DFT results

tetragonal MgPt2Ni (No. 123), ferromagnetically ordered by r²SCAN -> density of states within about 0.4 eV of the Fermi energy 0.637 states/eV per atom, near-E_F spin polarization -41.22 %, VRH shear modulus G 80.90 GPa, E_VRH 211.4 GPa, elastic stiffness constant C11 262.9 GPa, elastic stiffness constant C12 143.6 GPa
hexagonal TmCuGe (No. 186), [11-20] axis strained uniaxially by -1.2% by PBEsol -> density of states within about 0.2 eV of the Fermi energy 2.845 states/eV per atom, near-E_F spin polarization -85.10 %, maximum site-projected spin moment 1.459 Bohr magnetons, E_strain 1.015 meV per atom, uniaxial stress (tension positive) -1.624 GPa
orthorhombic La2In2Ge (No. 63), keeping the La2Al2Ge lattice by r²SCAN -> calculated band gap 0.0 eV
orthorhombic Ba2SnOS3 (No. 71) by SevenNet-0+D3(BJ) (machine-learned potential) -> ΔE_f -1.7 eV per atom
orthorhombic PbSnMgTe3 (No. 44) by PET-OMat-S (machine-learned potential) -> ΔE_f -0.5 eV per atom
cubic Ba4Co (No. 221) by MS-B86bl -> calculated band gap 0.0 eV
InAl5P5Sb (Cm) by evGW0@r²SCAN -> calculated band gap 1.7 eV
SrCaRu2O6 (P4/mmm) by mTASK -> 589 nm reflectivity 5.920 %, real part of the complex refractive index at 589 nm 0.847, absorption index k at 589 nm 0.435, real part of the complex refractive index at 193 nm 1.729, absorption index k at 193 nm 0.992
orthorhombic BeZn3TeS3 (No. 46) by r²SCAN0 -> median optical transition energy 7.827 eV
NbPt2 (Immm) by revTPSS (remark: doubtful: it includes the strain energy of another functional's geometry) -> ΔE_f -0.7 eV per atom
tetragonal CoPd2AuIn2 (No. 115) by MACE-MPA-0 (machine-learned potential) -> ΔE_f -0.1 eV per atom
FeCoPtNi5 (Pmm2) by PET-OMat-S (machine-learned potential) -> ΔE_f -0.1 eV per atom
rhombohedral Mg2Zn5S4Se3 (No. 160) by HSE06 -> volumetric mass density 3.976 g/cc, avg. NN distance r_NN 2.392 Å, cell parameter a 3.961 Å, lattice parameter c 68.30 Å, mean distance d_avg of the 4 nearest atoms from the Mg site 2.492 Å
rhombohedral Ca6W2N6O (No. 148), at p = 9 GPa by HSE06 -> calculated band gap 2.0 eV
trigonal ScPbIO6 (No. 149), keeping the GaPbIO6 lattice by TASK -> calculated band gap 3.1 eV
tetragonal CSi3 (No. 115) by SCAN+rVV10 -> calculated band gap 0.2 eV